First-principles data

LaFe2Rh2 [I4/mmm] / PBE / net spin moment: 0.00 μB per atom
Rb2Nb3Tc3Te6 [P-6] / PBEsol / net spin moment: 0.00 μB per atom
CaRe2Ge2 [I4/mmm] / r2SCAN / net spin moment: 0.00 μB per atom
ordered Ta0.25Nb0.75 [Fm-3m] / PBE / net spin moment: 0.00 μB per atom
Fe3AlO6 [Pna21] / HSE06 / net spin moment: 0.00 μB per atom
U2Re2Os [R-3m] / r2SCAN / net spin moment: 0.39 μB per atom
LuInSe2 [R-3m] / r²SCAN+rVV10 / net spin moment: 0.00 μB per atom
K2LiCuTe2 [P-4m2] / r²SCAN+rVV10 / net spin moment: 0.00 μB per atom
Na2CdS2 [Pccn] / r2SCAN / net spin moment: 0.00 μB per atom
BaCdSn2Se6 [P1] / r²SCAN+rVV10 / net spin moment: 0.00 μB per atom
TiO2 [Pbcn] / r2SCAN / net spin moment: 0.00 μB per atom
LaBiOTe2 [R-3m] / r²SCAN+rVV10 / net spin moment: 0.00 μB per atom
RbMoI6 [P21/m] / r²SCAN+rVV10 / net spin moment: 0.00 μB per atom
Li2BaTe2 [I4/mmm] / r²SCAN+rVV10 / net spin moment: 0.00 μB per atom
Eu2IBrF2 [P4mm] / BEEF-vdW (remark: the magnetic order is undecided) / net spin moment: 0.00 μB per atom
EuWO4Cl [C2/m] / r2SCAN (remark: the magnetic order is undecided) / net spin moment: 0.86 μB per atom